HfVGaN in P-3m1, no. 164, Va_{N}× center (next to 6 V), 32-atom cell
functional: r²SCAN
mean outward shift of the defect site's first shell of neighbours: -0.028 Å
largest shift of a host atom: 0.032 Å

Zr2TiRh3 in Immm, no. 71, Rh_{Zr}× center, 36-atom cell
functional: r²SCAN
mean outward shift of the defect site's first shell of neighbours: -0.025 Å
largest shift of a host atom: 0.154 Å